Simulation summary

At the r2SCAN shifted to the HSE06 gap + SOC level, PbN2Cl2 (C2/m) shows a principal refractive index at 589 nm (axis inclined 21° to c) of 1.81, a refractive index at 589 nm for light polarized along b of 1.91 and a refractive index n at 12° from [100] (λ = 589 nm) of 1.94.
According to r2SCAN+U shifted to the HSE06 gap, orthorhombic Fe$_{2}$CaSrO$_{5}$ (No. 33) has a refractive index n$_{a}$ at 589 nm of 2.09, a refractive index at 589 nm for light polarized along b of 2.10 and a refractive index along the c axis at 589 nm of 2.13.
According to r2SCAN shifted to the HSE06 gap, orthorhombic AlLiP$_{4}$O$_{12}$ (No. 60) has a refractive index n$_{a}$ at 589 nm of 1.53, a refractive index at 589 nm for light polarized along b of 1.53 and a refractive index along the c axis at 589 nm of 1.55.
At the r2SCAN shifted to the HSE06 gap level, monoclinic TaInCaO$_{5}$ (No. 15) shows a refractive index (589 nm, nearly ⊥ bc plane) of 1.92, a refractive index at 589 nm for light polarized along b of 1.95 and a principal refractive index at 589 nm (axis inclined 3° to c) of 1.96.